Cu4SiAsSe4 [I-4]
functional: r2SCAN, for the best-conducting or the mean polarisation
remark: above a zero of ε1 at 1.16 eV that is too damped to count
lowest plasmon energy ħω_p (highest-conductivity or averaged polarization): 17.08 eV